Simulation summary

* Zr3Ti3GeSi2 (P-62m): PBEsol (remark: without LO-TO splitting) highest Γ-point phonon frequency 351 cm-1
* monoclinic BaV3O8 (P21/m, monoclinic): HSE06 calculated E_gap (HOMO-LUMO) 2.984 eV, highest spin magnetic moment among all atomic sites 0.757 μ_B
* cubic RhPtSi (F-43m, cubic), neutral silicon monovacancy (V_Si), 48-atom cell, from the pure elements: HSE06 (remark: doubtful: it includes the strain energy of another functional's geometry) defect formation energy 5.27 eV
* Mg2Pd4Sn3, (001)-oriented slab, about 9 Å thick ({0001} on the underlying hexagonal axes), with Pb for the outermost Sn: HSE06 WF 4.38 eV